Calculated properties

- bare Ru(0001) versus amorphous SiO2 with 4.1 OH per nm², initial uptake of RuO4 after the inhibitor 3-hexyne (100 Pa; a layer with a one-molecule gap in each cell wherever it stays), precursor at 10 Pa: transition-state theory on optB88-vdW//r2SCAN+rVV10 (no better than guessing on published processes) (remark: r2SCAN+rVV10 missed its lab check on sticking probabilities; first steps on ideal surfaces, not a film's selectivity; one patch of a glass that a learned potential made; the limits are for a further step that takes 1 s or no time; the slab has a lower form; this approach missed its lab check on selectivity; uptake on Ru(0001) may be too high) lower limit of log10 of the uptake rate on Ru(0001) over that on SiO2 (150 °C) 10.1, lower limit of log10 of the uptake rate on Ru(0001) over that on SiO2 (250 °C) 9.0, lower limit of log10 of the uptake rate on Ru(0001) over that on SiO2 (350 °C) 8.2, upper limit of log10 of the uptake rate on Ru(0001) over that on SiO2 (150 °C) 22.2, upper limit of log10 of the uptake rate on Ru(0001) over that on SiO2 (250 °C) 21.1, upper limit of log10 of the uptake rate on Ru(0001) over that on SiO2 (350 °C) 20.3